| compound | space group | system | functional | remark | result | experimental value |
|---|---|---|---|---|---|---|
| Li₉NSe₃ | Pm3̄m, No. 221 | - | PET-OMat-S (machine-learned potential) | - | volume 14 Å³ per atom | - |
| Ca₃SeC₃ | P6̄m2, No. 187 | -2.25% uniaxial strain along [0001], other dimensions held | HSE | - | calculated smallest direct gap 2.813 eV; energy relative to the unstrained cell 4.157 meV/atom; uniaxial stress, positive in tension -3.137 GPa | - |
| Cs₂Al₂As₂S | C2/m, No. 12 | at 4 GPa | HSE | - | calculated smallest direct gap 2.444 eV | - |
| LuSeF | Cmcm, No. 63 | - | DFT-LDA | doubtful: it includes the strain energy of another functional's geometry | energy relative to the P4/nmm structure 13.24 meV/atom | - |
| β-beryllium oxide | - | +1.2% biaxial strain in the (100) plane | HSE | - | calculated smallest direct gap 8.915 eV | unstrained BeO (P63mc): band gap 10.6 eV |
| CsRbGeCl4 | I4mm | - | TASK | - | calculated smallest direct gap 2.255 eV | - |
| calcium hexafluorotitanate | Fm3̄m, No. 225 | - | GGA-PBEsol | - | lowest optical phonon at the zone centre (negative if imaginary) 21.20 cm⁻¹; mean electronic relative permittivity 2.154; long-wavelength refractive index (mean over directions) 1.468; birefringence (extraordinary less ordinary index) 0.000 | - |
| ordered Ba₀.₂₅Sr₀.₇₅S | Cmmm, No. 65 | - | HSE | - | calculated band gap 3.3 eV | - |